At the r2SCAN meta-GGA level, Fe2Co2In in No. 166 shows a lowest optical-branch frequency at the BZ center (negative for an imaginary mode) of 169.8 cm-1.

According to MACE-MPA-0 (machine-learned potential), Co3Ir4 in No. 139 has a K_0 of 296 GPa.